First-principles data

Formula & Symmetry & System & Theory & Calculated E_g [eV] \\
\hline
Cs2SiH6 & Fm-3m & (110) surface, 8.9 Å film & hybrid DFT (HSE06) & 3.21 \\